Formula  System  Theory  Remark  Log10 of the net rate per site in s⁻¹, ignoring competing reactions (150 °C)  Log10 of the net rate per site in s⁻¹, ignoring competing reactions (250 °C)  Log10 of the net rate per site in s⁻¹, ignoring competing reactions (350 °C)
amorphous SiO2 with 4.1 OH/nm²  reaction O-[C3H9Si]* + HfCp2Me2 → O-Hf(C5H5)2Me* + [C3H9Si]Me (HfCp2Me2 = bis(cyclopentadienyl)dimethylhafnium) at a full inhibitor layer of (dimethylamino)trimethylsilane (bound by SiMe3(NMe2) + H* → SiC3H9* + C2H7N; 2.8 per nm²), cell footprint 1.45 nm², gas pressure set to 10 Pa  transition-state theory on ωB97M-V//r2SCAN+rVV10  not checked against measurements; a higher saddle may lie on the way; from a constrained structure, not a true saddle; one patch of a glass that a learned potential made; the slab has a lower form; with estimated vibrations  -29.5  -24.3  -20.6